{"formula": "BaSrBe4P4", "sg": "C2/m", "xc": "r²SCAN", "net magnetic moment μ [μB per atom]": 0.0}